First-principles data

According to SevenNet-l3i5 (machine-learned potential), GaGeSb (R-3m, No. 166) has a V/N of 27.5 Å³ per atom.
At the r2SCAN-L level, a Hf<sub>Ti</sub> center in ZrTiPd (I4mm, No. 107) (1 of 9 replaced) shows a near-Fermi-level density of states (DOS, window half-width ≈ 0.4 eV) of 0.799 states/eV per atom.